Calculated properties

We ran r2SCAN on a Zn atom (bonded to 4 O; 3.62 Å from the defect) at an O vacancy with one H 2.2 Å away (charge -1; as H on metal; the missing O was bonded to 2 Ga and 1 Zn; the metals nearest to the vacant site are Ga at 1.6 Å, Ga at 1.6 Å, Zn at 2.1 Å, Ga at 3.2 Å and Zn at 3.4 Å) in amorphous InGaZnO4 generated with a cooling rate of 3 K/ps (remark: such values missed their lab check; a learned potential made the glass; metals trap two of the electrons, and in HSE06 such forms are almost never as stable as charge +1) and found that its quadrupole coupling C_Q of ⁶⁷Zn is 13.7 MHz and its field-gradient asymmetry η is 0.42.
We ran r2SCAN on an O vacancy holding one H in amorphous In-Hf-Zn oxide (In:Hf:Zn = 3:1:2) (charge -1, with H bonded to In at 1.91 Å, In at 2.17 Å, Hf at 2.32 Å, and 2.66 Å from the nearest O) (remark: a learned potential made the glass; this method's wavenumbers just missed their lab check) and found that its highest harmonic wavenumber of H is 1229 cm-1 and its Bader charge of H is -0.53 e.
We ran non-spin-polarized r2SCAN+rVV10//rev-vdW-DF2 in VASP on CH2NC(CH3)NCH dissociation into CHNC(CH3)NCH and H on RuAl(110) (remark: the same calculation in rev-vdW-DF2 missed its lab check; these minima needn't be the lowest) and found that its forward barrier from the local minimum just before the transition state is 0.128 eV and its reverse barrier from the local minimum just after the transition state is 0.658 eV.
We ran r2SCAN on r2SCAN+rVV10 geometries on a Cl atom (in Cl3Ti; bonded to Ti; one of 3 alike) of the adsorbed product of the step TiCl4 → TiCl3* + Cl* on clean InAs(110) (surface coverage 0.64 nm⁻²) (remark: the product may have lower forms) and found that its Bader charge of Cl (ground state) is -0.58 e, its Bader charge of Cl (with the core hole, counting its charge) is 0.03 e, its adsorbate's gain of Bader electrons with the core hole (which overstates the charge transfer) is 0.36 and its range of the initial-state Cl 2p3/2 shifts over the like atoms (highest less lowest) is 0.33 eV.
We ran rev-vdW-DF2 on the band of the bend of OH bonded to Si (mixed with the Si-O stretch of OH bonded to Si; the higher in wavenumber of 2 such; one mode per cell) at the reacting site after the step La-O-H* + HfCl4 → La-O-HfCl3* + HCl (earlier: LaCp3 binds at O-H and loses Cp as CpH, then H2O replaces the grafted group's Cp with OH, releasing CpH (twice)) on α-cristobalite SiO2(101) with 4.9 single silanols per nm² (1.6 nm² cell) (remark: not checked against measurements; the product may have lower forms) and found that its infrared intensity (per cell, field normal to the surface) is 2.6 km/mol.
We ran r2SCAN on vacancy-mediated migration of Bi in tetragonal dititanium nitride (space group P4_2/mnm, tetragonal) (substitutional on the Ti site, paired with V_Ti) (remark: not checked against measurements; the host rearranges differently round the pair and the lone vacancy) and found that its solute-vacancy binding energy (positive if they attract) is 2.91 eV.
When a Zn atom (bonded to Ti of the surface) of the adsorbed product of the step ZnEt* → Zn* + Et* (earlier: ZnEt2 dissociates at its bond to Et) on clean TiN(100) (surface coverage 0.86 nm⁻²) is calculated with RPBE ΔSCF on r2SCAN+rVV10 geometries (remark: not checked against measurements; the product may have lower forms), the core-level Zn 2p3/2 binding-energy shift (relative to Zn bonded to 2 C in gaseous ZnEt2, after adding the adsorbate-free surface's work function) is -3.28 eV.
We ran r2SCAN on Nb on the Hf site complexed with an O vacancy (NbHf–VO) in monoclinic hafnia (lowest-energy configuration for each charge state) (remark: the supercell may bias an open shell's anisotropy; not checked against measurements) and found that its slope of the formation energy with tensile biaxial strain in the (001) plane (charge -1, Fermi level at the valence band top) is -31 meV/% and its slope of the formation energy with tensile strain under uniaxial stress along [100] (charge -1, Fermi level at the valence band top) is -47 meV/%.